TiVMo6 (P4/mmm), W-on-vanadium substitution, sublattice concentration 1/4; PBEsol; substitution energy 0.1 eV
wolframite-type ScNbO4 (P2/c), Na-on-Sc substitution, sublattice concentration 1/4; HSE06; substitution energy 9.8 eV
Ba2MgUO6 (Fm-3m), K substituting for Ba, 1 in 8; SevenNet-0 (machine-learned potential); substitution energy 3.2 eV
AgCu4Bi (F-43m), Pt-on-Ag substitution, sublattice concentration 1/4; PET-OMat-S (machine-learned potential); substitution energy -0.2 eV